formula; method; remark; shortest bond from adsorbate Rh to surface Rh [Å]; nearest surface Rh distance from adsorbate Cl [Å]; longest Rh-Cl bond length in the adsorbate [Å]
RhCl3 adsorbed on Rh(211); rev-vdW-DF2; some starts fell apart, so it may be short-lived; 2.60; 2.40; 2.50